Simulation summary

| crystal | symmetry | system | method | remark | result |
|---|---|---|---|---|---|
| 2×1-reconstructed (100) face of silicon with one hydrogen atom chemisorbed on every dimer atom | - | band of the Si-H stretch of SiH bonded to three Si (5 modes per cell) at the reacting site before the step Si-H* + MoOCl4 → Si-MoOCl3* + HCl, 1.2 nm² per periodic cell | r2SCAN+rVV10 | - | harmonic wavenumber of the band's lowest mode 2153 cm-1; harmonic wavenumber of the band's highest mode 2162 cm-1; harmonic wavenumber (as seen by a field normal to the surface) 2161 cm-1; harmonic wavenumber (as seen by a field parallel to the surface) 2154 cm-1 |
| ZnInGaO4 | R3m | Al_{i}, ordered cell, q = +3, no phonon-electron scattering, n_def = 1e20 cm⁻³, isotropic average | PBEsol (partly with r2SCAN force constants) + T-matrix and Boltzmann transport | the same calculation in r2SCAN missed its lab check on dopants that give free carriers; the defect's scattering is probably a little low; the real, disordered material conducts heat much less well | lattice thermal conductivity at 300 K (free paths limited by boundaries to 20 nm) 3.96 W/(m K); lattice thermal conductivity at 300 K (free paths limited by boundaries to 100 nm) 5.95 W/(m K); lattice thermal conductivity at 300 K (free paths limited by boundaries to 1000 nm) 9.27 W/(m K) |
| rocksalt MgO | - | Mn_{Mg}, M_tot = 3 μ_B at q = +2, M_tot = 4 μ_B at q = +1 | HISS | this method missed its lab check | transition level above valence band (+2/+1) 1.85 eV; transition level below conduction band (+2/+1) 5.96 eV |
| zincblende InP | - | N_{P}-H_{i} associate, charge 0, spin 1/2, about C3v symmetry, nucleus: P with 4 In at 2.55 Å, 2.55 Å from the atom with the most spin, mean of 3 alike | HSE06 | the isotropic part lacks core polarization | isotropic ³¹P hyperfine coupling a 114 MHz; axial ³¹P hyperfine coupling b (A∥ = a + 2b) 17.5 MHz |